Simulation summary

Task: estimate the DFT-r2SCAN result for Ga₇Rb (R-3m).
Answer: magnetic moment 0.00 μB per atom

Task: estimate the r2SCAN+rVV10 result for Bi₅Hf₃K (P6₃/mcm).
Answer: magnetic moment 0.00 μB per atom

Task: estimate the DFT-PBEsol result for AgYSb₂ (P4/nmm).
Answer: phonon-limited resistivity along the most conductive direction at 300 K 14.22 μΩ·cm, electrical resistivity anisotropy ratio (max/min) 3.60, resistivity due to phonon scattering at 77 K, calculated with Ziman's formula 3.44 μΩ·cm, phonon-limited temperature coefficient of resistivity α (300 K) 0.35 % per K, τ_Drude(300 K) 10.5 fs and Drude plasma frequency ωp from PBEsol 4.98 eV

Task: estimate the DFT-HSE06 result for AlYSiTe (P3m1).
Answer: computed bandgap 0.35 eV

Q: What does DFT-HSE06 give for YPb₂SbO₆ (C2/c)?
A: The computed minimum direct band gap is 3.95 eV.

Task: estimate the r2SCAN+rVV10 result for CuScAs₂ (P4/nmm).
Answer: computed bandgap 0.00 eV

Q: What does DFT-r2SCAN give for AuMgSb (F-43m)?
A: The r2SCAN resistivity of a square wire of width 8 nm at 300 K is 89.0 μΩ·cm.

Task: estimate the DFT-r2SCAN result for PdSrLi (P-6m2).
Answer: formation energy per atom -0.36 eV per atom

Q: What does a learned potential, quasi-harmonic to first order, on a structure that the potential relaxed and DFT didn't give for NaHfZr2N4 (Cmmm)?
A: The αc (300 K, MLIP) is 7.0 ppm/°C.

Q: What does PBEsol, Reuss's bound at 300 K give for Mo₂P₃ (P-6m2)?
A: The PBEsol Reuss bulk modulus KR at 300 K is 168.8 GPa.

Q: What does PBEsol, quasi-harmonic to first order give for half-Heusler LiGaSn (F-43m)?
A: The average linear thermal expansion coefficient at 300 K (PBEsol) is 18.9 ppm/°C, the thermodynamic Gruneisen parameter γth from PBEsol at T = 300 K is 1.31 and the αV BT (300 K, PBEsol) is 2.35 MPa/K.

Task: estimate the DFT-r2SCAN result for Zn₃Ni₂ (P4₁32).
Answer: atomic volume 12.3 Å³/atom

Q: What does G0W0 with spin-orbit coupling give for Tl6SeCl4 (P4/mnc)?
A: The computed bandgap is 2.34 eV.

Task: estimate the DFT-PBEsol result for Pt₂Li₂H₃ (Pmmm).
Answer: phonon-limited resistivity along the most conductive direction at 300 K 2.41 μΩ·cm, electrical resistivity anisotropy ratio (max/min) 2.80, resistivity due to phonon scattering at 77 K, calculated with Ziman's formula 0.41 μΩ·cm, phonon-limited temperature coefficient of resistivity α (300 K) 0.485 % per K, τ_Drude(300 K) 18.9 fs and Drude plasma frequency ωp from PBEsol 7.95 eV

Q: What does an independent-particle absorption spectrum (r2SCAN, shifted to HSE06's gap) give for GaAlSb2 (R3m)?
A: The independent-particle electronic dielectric constant is 11.69, the IPA birefringence Δn(0) in the static limit is 0.025, the index of refraction n(λ → ∞) at the independent-particle level is 3.42, the polarization-dependent absorption edge shift is 0.06 eV and the computed offset of the absorption edge above Eg is 0.08 eV.

Task: estimate the Boltzmann equation in PET-OMat (on a structure that the potential relaxed and DFT didn't) result for NiCdF₆ (R-3) (temperature: 300).
Answer: cutoff MFP giving half of the total lattice thermal conductivity at 300 K by the BTE with a machine-learned force field 36.3 nm